Simulation summary

Task: estimate the HSE06 result for a (110) film of LaIn (about 14 Å thick, with Cd for the outermost In).
Answer: work function Φ 3.10 eV

Q: What does HSE06+D3 give for Al<sub>2</sub>SnI<sub>6</sub> (R3, No. 146)?
A: The volume is 43.3 Å3/atom.